| Compound | Space group | System | Functional | Remark | Result |
|---|---|---|---|---|---|
| TaN(100) (cubic, clean, distorted) | - | N atom (bonded to 3 Si, and to Ta of the surface) of intact adsorbed trisilylamine, coverage 0.65 per nm² | RPBE ΔSCF on r2SCAN+rVV10 geometries | its lab check passed, but had no case like this; the thin slab distorts; the surface is metastable, as it has a lower form; the slab is probably too thin, so it may be 0.4 eV off; at best metastable, as a reacted form is lower; a bond of the surface opens | N 1s BE (vs. EF, one-point calibration to experiment) 398.47 eV; N 1s binding energy shift relative to the substrate peak 0.02 eV |
| bare (100) surface of TiC | - | ordered monolayer of the thiol C18H38S (R-SH → RS* + ½ H2, R = octadecyl), 4.29 molecules per nm², 2 per cell | BEEF-vdW on rev-vdW-DF2 geometries | not checked against measurements | energy change per molecule on reaction of the gas with the uncoated surface (negative if energy is released) -1.28 eV; substrate workfunction (WF) before SAM deposition 4.64 eV |
| reaction Al(CH3CH(CH2)CH3)(EtCp)* → Al(CH3CH(CH2)CH3)* + (EtCp)* on Al-terminated Ni2Al3(10-11) | - | - | harmonic transition-state theory on RPBE//rev-vdW-DF2 | an adsorbate's ring lies on the surface, and has nearly left its metal; no saddle, as the path falls straight to the products | lg(k_fwd/s⁻¹) at 200 °C 12.3; lg(k_fwd/s⁻¹) at 300 °C 12.4; lg(k_fwd/s⁻¹) at 400 °C 12.5 |
| zinc oxide | P6₃mc | Sn_Zn at an (a+c)-type threading mixed dislocation, Burgers vector 1/3⟨11-23⟩, line along [0001], glide plane (1-100), lowest core structure found, one defect per 10.4 Å of line | dielectric-dependent r2SCAN hybrid on r2SCAN geometries | the same calculation in r2SCAN missed its lab check in Si; may not be converged with the cell's size | dislocation binding energy of the defect with charge +2, positive if attractive 1.27 eV |
| a-HfO₂ between two Ti₃AlC(001) contacts | - | Ti atom (bonded to 1 H at 1.96 Å, 1 O at 2.04 Å, 1 C at 2.12 Å and 3 Al at 2.73 to 3.21 Å; bonded to the added H; in the electrode's outer plane) at interstitial H (0.9 Å outside the electrode's outer plane) in a stack | r2SCAN ΔSCF | atoms' shifts narrowly missed their lab check; one small model of the interface; the stack's own moments are left out | ΔEB(Ti 2p) relative to the same atom in the defect-free system -0.05 eV |
| amorphous In-Zn oxide (In:Zn = 1:1) | - | Zn atom (bonded to 4 O; 3.50 Å from the defect) at interstitial H (charge -1; as H on metal; nearest metals In at 1.8 Å, Zn at 2.6 Å, In at 3.1 Å, Zn at 3.1 Å and Zn at 3.1 Å) | r²SCAN | such values missed their lab check; a learned potential made the glass; usually not the lowest form at this charge | C_Q(⁶⁷Zn) -19.2 MHz; asymmetry parameter η of the electric field gradient tensor 0.80 |
| Ti5Si3 | P63/mcm | H trapped at a vacancy of Ti, the lowest of the inequivalent Ti sites, H next to 5 Ti | r²SCAN | - | q_Bader(H) -0.67 e; H Bader volume 8.0 Å^3 |
| [V(C₂H₄O₂)(OH)(H₂O)₄]2+ in water | - | octahedral, triplet, ligand bound by 1 carboxyl O, protonated at carboxyl O; ligand, in any protonation state: acetate | ωB97M-V/SMD//B3LYP-D4 with no outer waters | - | highest occupied molecular orbital (HOMO) energy -10.273 eV; LUMO energy level (E_LUMO, potentially a diffuse state) -0.528 eV; Gibbs energy of solvation in a continuum solvent -885.1 kJ/mol; electric dipole moment with respect to the center of mass 8.75 D |
| Th diffusion along the Σ5 (001) twist grain boundary in fcc Ir | - | - | PBEsol | the same calculation in r2SCAN missed its lab check | substitutional Th energy relative to the most stable Th site there 1.25 eV; energy of the Th_Ir–v_Ir pair above the most favourable Th configuration there 0.00 eV |
| monoclinic hafnium oxide | P2₁/c | W_Hf–Hᵢ center, net spin 2 μB at charge +1 and 1 μB at charge 0, in a metastable form at charge +1 | HSE06 + one-dimensional multiphonon theory | a lower electronic state was found; the carrier changes its orbital on the way; one vibration describes it poorly; the host also self-traps holes; such values missed their lab check badly, and real capture can be far faster | direct multiphonon hole capture cross-section at 300 K, charge state 0 4.1e-17 cm²; direct multiphonon hole capture cross-section at 150 K, charge state 0 5.2e-17 cm²; direct multiphonon hole capture cross-section at 450 K, charge state 0 4.1e-17 cm²; Cp (300 K, direct multiphonon capture, defect charge q = 0 before capture) 2.7e-10 cm³/s; activation energy of the hole capture cross section near 300 K for charge state 0 0.00 eV |
| a Ge dangling bond (backed by two Ge and one O) near the interface of GeO2 on Ge(001) | - | 0.9 Å into the Ge from interface 1, total charge 0, reaction: Ge• + HF → Ge-F + H | HSE06 + transition-state theory with a kT/h prefactor | one path at one site in one model; a route with other bond changes is lower; the path isn't fully converged; more than one step, with one saddle converged; not checked against measurements | log10 of the zero-point-energy-corrected forward reaction frequency in Hz (s⁻¹) at 125 °C -6.9; log10 of the zero-point-energy-corrected forward reaction frequency in Hz (s⁻¹) at 400 °C 1.4 |
| Si(100)-(2×1), with one H on each dimer atom | - | etch step (*Si)2(*SiH)CF + HF(g) → (*Si)2CHF + *SiHF (HF breaking the C-Si dimer bond; C in place of the reacting Si atom), 1.18 nm² cell | rev-vdW-DF2//r2SCAN+rVV10 | not checked against measurements | ΔE_ads prior to reaction (< 0 when bound) -0.36 eV |